{"compound": "ScCu2Al3", "space_group": "P6/mmm", "system": "neutral Sc-on-Cu antisite, 36-atom cell, from the pure elements", "method": "DFT (r2SCAN)", "defect formation enthalpy ΔH_f [eV]": 2.04}
{"compound": "ordered W0.75Mo0.25Mn2", "space_group": "P3m1, No. 156", "system": "neutral tungsten-on-manganese antisite (site 1 of 4), 36-atom cell, from the pure elements", "method": "MACE-MPA-0 (machine-learned potential)", "defect formation enthalpy ΔH_f [eV]": 1.04}